Computed values

## FeRhCo2 (I-4m2), (100) surface, 5.4 Å film
PBEsol results
density of states N(E) averaged over approximately E_F ± 0.2 eV: 1.349 states/eV per atom
DOS spin polarization near E_F: -48.09 %
max. atomic spin moment m_s: 3.009 μB

## HfV2O6 (C2/m)
r²SCAN+D3(BJ) results
CBM effective mass: 1.77 m_0

## InGa4PAs4 (Imm2), (010) surface, 6.0 Å film
r²SCAN results
calculated band gap: 0.4 eV

## MgPt5Pd2 (I4/mmm), (100) surface, 7.8 Å film
r²SCAN+SOC results
density of states N(E) averaged over approximately E_F ± 0.2 eV: 1.040 states/eV per atom

## Si4GeCSn2 (Pm)
MS-B86bl results
remark: doubtful: the cell and its end members may not have kept one structure
alloy formation enthalpy from the P2/m parent compounds Si2GeSn and Si2CSn: 66.48 meV per atom

## ordered Sn0.6Ge0.1Si0.3 (P1), neutral V_Si defect (next to 1 Ge and 3 Si), 30-atom cell
HSE06 results
remark: doubtful: a label or description may not fit the structure that was computed
density of states N(E) averaged over approximately E_F ± 0.4 eV: 0.207 states/eV per atom

## AgH3NBr(010) surface (P21/m), 14.8 Å film
HISS results
calculated direct band gap: 4.295 eV

## Ba2IrGa (R3m)
PET-OMAD-S (machine-learned potential) results
cell volume per atom: 37 Å³ per atom

## ordered Ta0.5Nb0.5W0.5Mo0.5 (Cmm2), Mn_Ta defect, 1 in 9
HSE06 results
remark: doubtful
energy of substitution: 1.9 eV

## YSc2ZrSb2 (I4mm), W_Zr defect, 1 in 5
r²SCAN results
lattice parameter a: 4.260 Å
c-axis lattice parameter: 15.95 Å
mean dopant-site bond length (CN = 5): 2.914 Å
relative change in volume per atom: 0.368 %

## Ca2Fe3RuSi2P2 (C2)
r²SCAN results
cell volume per atom: 15 Å³ per atom

## TaNb5W4Mo4 (Amm2)
HSE06 results
cell volume per atom: 16 Å³ per atom

## SrNi2F6 (P-31m), (11-20) surface, 5.2 Å film
HSE06 results
calculated band gap: 5.3 eV

## nickel(II) selenide(0001) surface (P63/m), 3.7 Å film
r²SCAN+rVV10 results
calculated direct band gap: 0.205 eV

## Mg2Cd3STe4 (Cm)
PET-OMAD-S (machine-learned potential) results
Hill shear modulus: 13.37 GPa
Young's modulus E in the Hill approximation: 36.12 GPa
ν (Hill average): 0.350
polycrystalline longitudinal sound velocity: 3.444 km s⁻¹
speed of sound (shear waves, polycrystal): 1.653 km s⁻¹
Debye temperature derived from elastic moduli: 175.2 K

## TiWMoAl (F-43m)
HSE06 results
remark: doubtful: it includes the strain energy of another functional's geometry
E_form: -0.1 eV atom⁻¹

## Sc2GaAl3N6 (P3m1), As_N defect (site 5 of 6), 1 in 24
LDA results
calculated highest occupied to lowest unoccupied eigenvalue gap: 0.189 eV

## Zr5Si3 (Fmmm), W_Zr defect (14-fold site), 1 in 20
TM results
density of states N(E) averaged over approximately E_F ± 0.4 eV: 0.898 states/eV per atom

## RhPt2(101) surface (I41/amd), 7.6 Å film
r²SCAN results
surface energy: 2.3 J m⁻²

## BiSb5SeTe8 (P1), neutral V_Te defect (site 3 of 8), 30-atom cell, from the pure elements
r²SCAN+D3(BJ) results
ΔE_f: 1.6 eV

## NiAl12 (Im-3)
MACE-MPA-0 (machine-learned potential) results
B_0: 79 GPa

## CaAs2 (Pnma), Ge_As defect (7-fold site), 1 in 16
HSE06 results
calculated highest occupied to lowest unoccupied eigenvalue gap: 0.000 eV

## ordered In0.6Al0.4P0.2As0.8(100) surface (Imm2), 4.1 Å film
LDA results
CBM depth below vacuum: 3.7 eV

## ordered Si0.5Ge0.5(001) surface (P4122), 12.5 Å film, hydrogen-capped
HSE06 results
ionisation energy: 5.2 eV